Computed values

[r2SCAN+U] CuF6K2Mn in Cmmm: theoretical density = 3.73 g/cm3, energy relative to the most stable decomposition products = 7 meV per atom
[BEEF-vdW] AgS3Ta in Cmcm: theoretical density = 6.64 g/cm3, electronic DOS g(E_F) = 0.01 per eV per atom [measured: AgS3Ta (phase not stated): density 6.82 g/cm³ (orthorhombic, layered)]